## OH-terminated amorphous SiO2 (4.1 OH nm⁻²), reaction [C2H3O2]* + MoO2Cl2 → Cl* + [C2H3O2]MoO2Cl at a full inhibitor layer of acetic acid (bound by AcOH + OH* → C2H3O2* + H2O; 3.4 per nm²), 1.45 nm² of surface per supercell
HSE06-D3(BJ)//r²SCAN+rVV10 results
remark: not checked against measurements; a higher saddle may lie on the way; an unconfirmed saddle; one patch of a glass that a learned potential made; the slab has a lower form
apparent activation energy relative to the separated reactants: 0.81 eV
energy barrier with respect to the adsorbed state: 1.61 eV

## OH-terminated amorphous Al2O3 (7.2 OH nm⁻²), reaction O-[C3H9Si]* + GaCl3 → O-GaCl2* + [C3H9Si]Cl at a full inhibitor layer of (dimethylamino)trimethylsilane (bound by SiMe3(NMe2) + H* → SiC3H9* + C2H7N; 2.7 per nm²), less one molecule per cell,, 1.11 nm² of surface per supercell
optB88-vdW//r²SCAN+rVV10 results
remark: not checked against measurements; one patch of a glass that a learned potential made; the slab has a lower form
apparent activation energy relative to the separated reactants: -0.22 eV
energy barrier with respect to the adsorbed state: 1.95 eV
reaction energy from the separated reactants to the adsorbed products: -0.50 eV
energy of the separated products relative to the separated reactants: -0.03 eV

## pristine Mo(110), reaction [C6H5N]H* + Mo(NtBu)2(NMe2)2 → [C6H5N]Mo(NtBu)2(NMe2)* + HNMe2 (Mo(NtBu)2(NMe2)2 = bis(tert-butylimido)bis(dimethylamido)molybdenum) at a full inhibitor layer of aniline (bound by aniline → C6H6N* + ½ H2; 2.6 per nm²), 1.54 nm² of surface per supercell
r²SCAN+rVV10 results
remark: not checked against measurements; from a constrained structure, not a true saddle
apparent activation energy relative to the separated reactants: 0.69 eV
energy barrier with respect to the adsorbed state: 1.64 eV

## amorphous-phase Al2SiO5, reaction Si-O + HF → Si-F + H-O of one molecule with one Si-O bond, arithmetic mean across 2 typical bonds
r²SCAN on r²SCAN+rVV10 geometries results
remark: barely checked against measurements; a learned potential made the glass; probably about 0.2 eV too low, to judge by coupled cluster on molecules; the search is unsure in glasses with a metal; the molecule may have easier ways to react; at some sites it includes a lasting rearrangement of the glass
TS energy (relative to the isolated molecule and bare glass): 1.13 eV